Computed values

At the r2SCAN0 level, PbCuAsS3 (Pmn21) (remark: of the electrons alone, at long wavelengths) shows an index of refraction (n) of 2.62 and a Δn of 0.137. According to r²SCAN, scheelite-type MoBaO4 (at the r2SCAN+rVV10 geometry) (remark: of the electrons alone, at long wavelengths) has an index of refraction (n) of 1.85 and a Δn of 0.00469.